First-principles data

Compound; Symmetry; System; Theory; Remark; Adsorption energy per O atom (against ½ O2, negative if bound, without zero-point energy) [eV]
CuAl2; I4/mcm; free-standing 1.12 nm thick (101) film, 18 atomic layers, both faces Al-terminated and cut 0.34 Å above the next Cu layer, with 4.3 O atoms/nm² adsorbed in an ordered layer on the top face; RPBE on rescaled r²SCAN geometries; "not checked against measurements; for the clean film: partly reconstructed from the ideal cut"; -3.25